Formula & Case & Theory & Remark & Result \\
\hline
amorphous InGaZnO$_4$ generated with a cooling rate of 3 K/ps & In atom (neighbours O at 2.04, 2.07, 2.09, 2.11 and 2.34 Å; nearest metal Zn at 3.04 Å; 3.65 Å from the defect) at an O vacancy holding one H (charge 0; as H on metal; the missing O was bonded to 1 In and 2 Ga; nearest metals Ga at 1.8 Å, Ga at 2.2 Å, In at 2.4 Å, In at 3.2 Å and In at 3.7 Å) & LAK on r2SCAN geometries & a learned potential made the glass; it may ionize in a larger cell; this form is never the stable one in HSE06 & s-projected atomic spin population (PAW sphere) 0.006 electrons; p-orbital spin population in the atom's PAW sphere 0.001 electrons; n$_d$↑ − n$_d$↓ in the atom's PAW sphere 0.000 electrons \\
gallium zinc oxide (amorphous, 1 Ga per 5 Zn) & O atom (neighbours Zn at 1.94 Å (which has 4 O), Zn at 1.95 Å (3 O), Zn at 2.00 Å (4 O), Zn at 2.09 Å (5 O); 3.69 Å from the defect) at an O vacancy holding one H (charge 0; as H on metal; the missing O was bonded to 5 Zn; nearest metals Zn at 2.0 Å, Zn at 2.2 Å, Zn at 2.2 Å, Zn at 2.4 Å and Zn at 2.5 Å) & LAK on r2SCAN geometries & a learned potential made the glass; it may ionize in a larger cell; this form is never the stable one in HSE06 & s-projected atomic spin population (PAW sphere) 0.007 electrons; p-orbital spin population in the atom's PAW sphere 0.051 electrons \\
amorphous In-Ga-Zn oxide (In:Ga:Zn = 1:4:1) & Ga atom (neighbours O at 1.85, 1.86, 1.92 and 2.00 Å; nearest metal In at 3.15 Å; 2.06 Å from the defect) at an O vacancy (charge +1; the missing O was bonded to 3 Ga; nearest metals Ga at 1.8 Å, Ga at 2.1 Å, Ga at 3.0 Å, Zn at 3.1 Å and Ga at 3.5 Å) & LAK on r2SCAN geometries & a learned potential made the glass; this form is never the stable one in HSE06 & s-projected atomic spin population (PAW sphere) 0.009 electrons; p-orbital spin population in the atom's PAW sphere 0.007 electrons; n$_d$↑ − n$_d$↓ in the atom's PAW sphere 0.007 electrons \\
gallium zinc oxide (amorphous, 1 Ga per 1 Zn) & O atom (neighbours Ga at 1.84 Å (which has 4 O), Ga at 1.86 Å (5 O), Zn at 1.95 Å (3 O); 3.84 Å from the defect) at an O vacancy holding one H (charge 0; as H on metal; the missing O was bonded to 1 Ga and 2 Zn; nearest metals Ga at 1.7 Å, Zn at 2.0 Å, Zn at 2.1 Å, Ga at 2.9 Å and Zn at 3.3 Å) & HSE06 on r2SCAN geometries & a learned potential made the glass; it may ionize in a larger cell; this form is never the stable one in HSE06 & s-projected atomic spin population (PAW sphere) 0.005 electrons; p-orbital spin population in the atom's PAW sphere 0.029 electrons \\